Calculated properties

With DFT-HSE06, we obtain for a (101)-oriented FeYB surface [P4/nmm] (film thickness 12.7 Å) a computed band-gap energy of 0.00 eV.
Calculations on the (11-20) surface of SrNiTeO6 [P312] (5.0 Å film) with HISS yield a computed band-gap energy of 4.11 eV.